Computed values

When NiIr₃O₆ (P2/m) is calculated with r2SCAN, the shortest Ir–O distance is 1.86 angstrom and the shortest Ni–O distance is 2.10 angstrom.
We ran r2SCAN+rVV10 on SnGeTe₂ (R3m) and found that its shortest Ge–Te distance is 2.81 angstrom and its shortest Sn–Te distance is 2.96 angstrom.
When Sc(IO₃)₃ (R3̄) is calculated with r2SCAN+rVV10, the shortest I–O distance is 1.81 angstrom and the shortest Sc–O distance is 2.09 angstrom.
We ran r2SCAN+rVV10 on Ba2BS6 (P21/c) and found that its shortest B–S distance is 1.79 angstrom, its nearest-neighbour S–S distance is 2.05 angstrom and its shortest Ba–S distance is 3.08 angstrom.